DFT-r2SCAN run on a-InGaZnO4 (cooling rate 270 K/ps), O atom (bonded to 2 In and 2 Zn; 3.79 Å from the defect) at interstitial H (charge -1; as a hydroxyl; nearest metals Zn at 2.4 Å, Ga at 2.4 Å, Ga at 2.8 Å, Ga at 3.4 Å and Ga at 3.6 Å) (remark: not checked against measurements; a learned potential made the glass; metals trap two of the electrons, and in HSE06 such forms are almost never as stable as charge +1; includes a lasting rearrangement of the glass; without the cell's charged background, about 0.2 eV higher per unit of positive charge; with the core hole its sign may differ) finished: initial-state O 1s binding-energy shift (relative to its element's mean in the defect-free film) = -0.01 eV, initial-state O 1s binding-energy shift (relative to the same atom without the defect) = 0.20 eV